DFT results

1. Ti3WTe8 (space group P-6m2, no. 187), arsenic atom occupying a tellurium lattice site (AsTe) (site 3 of 4), 1 in 32: DFT (LDA) (remark: doubtful: the moment doesn't fit the electron count, so bands are partly filled on this k-mesh) net magnetic moment of the simulation cell (spin only) 0.683 μ_B, largest atomic spin magnetic moment 0.196 μ_B
2. (010)-oriented ordered Ta0.5Nb0.5As0.5P0.5 surface (space group Imm2, no. 44), 6.8 Å film: revPBE mean density of states in a window of roughly ±0.2 eV centred on E_F 0.586 states/eV per atom